formula	symmetry	case	theory	remark	result
W(110) (clean surface)	-	inhibitor layer of butylsilane (bound by SiH3(nBu) → SiC4H11* + ½ H2), simulation cell cross-section 1.48 nm²	r²SCAN+rVV10	this method missed its lab check on layers' densities and losses	reaction energy per added molecule (from 0 to 0.7 per nm²) -2.89 eV; reaction energy per added molecule (from 0.7 to 1.3 per nm²) -2.98 eV; reaction energy per added molecule (from 1.3 to 2 per nm²) -2.98 eV; reaction energy per added molecule (from 2 to 2.7 per nm²) -2.86 eV; reaction energy per added molecule (from 2.7 to 3.4 per nm²) -3.18 eV; reaction energy per added molecule (from 3.4 to 4 per nm²) -3.79 eV
reaction PH(CF₃)(g) + e⁻ → P(CF₃)⁻(g) + H(g)	-	-	CCSD(T)//ωB97X-D3(BJ)	not checked against measurements	thermochemical threshold energy at 0 K 1.44 eV
CNH_ads → NH_ads + C_ads on RhSi(011) (MnP prototype, Si surface termination, Miller indices for b < a < c)	-	-	rev-vdW-DF2	not checked against measurements	reaction energy (each species adsorbed separately) 1.35 eV
Al₇GaN₈	#8	germanium on the gallium site (Ge_Ga), ordered alloy	DD-RSH-CAM	this charge state isn't settled	distance from the Ge atom to its nearest neighbour, N (charge +1) 1.86 Å; displacement of the Ge atom from the lattice site (charge +1) 0.00 Å; distance from the Ge atom to its nearest neighbour, N (charge -1) 1.98 Å; displacement of the Ge atom from the lattice site (charge -1) 0.01 Å
glassy Al₂O₃	-	reaction Al-O + H2 → Al-H + H-O of one molecule with one Al-O bond, a single typical 1.79 Å bond between the attacked Al (bound to 5 O) and the leaving O (bound to 3 Al, angles to the bond 121° and 129°)	rev-vdW-DF2 on r²SCAN+rVV10 geometries	barely checked against measurements; a learned potential made the glass; probably about 0.2 eV too low, to judge by coupled cluster on molecules; the search is unsure in glasses with a metal; the attacked bond doesn't fully break; a higher saddle may lie on the way	transition-state energy (relative to the free gas and the empty glass) 2.71 eV
monoclinic (P21/c) ZrO2 with Ge on 6.25% of the cation sites	-	clamped to the polar phase's (111) plane at -2% biaxial strain, in its own lowest orientation, one quasi-random Zr30Ge2O64 cell	DFT (PBEsol)	not checked against measurements; the monoclinic phase is strongly distorted	energy relative to the polar Pca21 film -30.7 meV per formula unit
O-deficient, Ga-doped monoclinic Hf₀.₅Zr₀.₅O₂ (P21/c), 12.5% of cation sites holding Ga and 3.12% of O sites empty for charge neutrality	-	lattice-matched to the polar phase's (001) plane under +2% biaxial strain, own minimum-energy orientation, cation disorder from a single Hf₁₄Zr₁₄Ga₄O₆₂ SQS	r²SCAN+rVV10	-	effective coordination number of O 3.3; mean bond length of O 2.102 Å
SiO₂ (amorphous, ordinary density, from bond switching)	-	reaction Si-O + H2O → Si-OH + H-O of one molecule with one Si-O bond, a single typical 1.62 Å bond between the attacked Si (bound to 4 O) and the leaving O (bound to 2 Si, bond angle 157°)	r²SCAN on r²SCAN+rVV10 geometries	the same calculation in r2SCAN+rVV10 missed its lab check on reaction energies; the glass is a bond-switching model	reaction energy (from the free gas and the empty glass, negative if favourable) 0.70 eV
monoclinic HfO2(010) between W(110) electrodes	-	W atom (bonded to 10 W at 2.64 to 3.26 Å and 2 Hf at 3.27 to 3.60 Å; in the electrode's outer plane) in a stack	PBEsol ΔSCF on r²SCAN geometries	atoms' shifts narrowly missed their lab check; one small model of the interface	core-level W 4f7/2 binding energy (from the Fermi level, calibrated to one measured line) 31.08 eV; core-level W 4f binding-energy shift (relative to the mean line inside the electrode) -0.01 eV; initial-state part of the W 4f shift (relative to the mean line inside the electrode) 0.14 eV; final-state (screening) part of the W 4f shift (relative to the mean line inside the electrode) -0.15 eV
gas-phase reaction SbH2(OiPr) → SbH3 + Me2CO	-	-	transition-state theory on CCSD(T)//PBE0-D3(BJ)	not checked against measurements	log10 of the high-pressure rate constant in s⁻¹ (200 °C) -11.7; log10 of the high-pressure rate constant in s⁻¹ (300 °C) -7.3; log10 of the high-pressure rate constant in s⁻¹ (400 °C) -4.2
glassy ZrSiO₄	-	reaction Si-O + H2O → Si-OH + H-O of one molecule with one Si-O bond, min. found across such bonds	PBE0-D3(BJ) on r²SCAN+rVV10 geometries	barely checked against measurements; a learned potential made the glass; probably about 0.2 eV too low, to judge by coupled cluster on molecules; the search is unsure in glasses with a metal	transition-state energy (relative to the free gas and the empty glass) 0.03 eV
adsorbate-free Pt(111)	-	one impact of a neutral 4 eV Xe atom, incidence angle 45° from the surface normal, impact parameters 1.71 and 0.47 Å to two top-layer Pt atoms, slab at 0 K, depth measured from the topmost host atom, positive inward	r²SCAN molecular dynamics	one trajectory, not a mean	kinetic energy of the slab (at 472.2 fs) 0.42 eV